Simulation summary

Q: What does rev-vdW-DF2 give for Rh(MeCp) adsorbed on Rh(211)?
A: The minimum Rh(ads)-Rh(surf) bond distance is 2.54 Å, the d(C_ads–Rh_surf), shortest is 2.18 Å, the longest C–C bond in the adsorbed species is 1.50 Å and the intramolecular Rh–C bond length of the adsorbed species is 2.09 Å.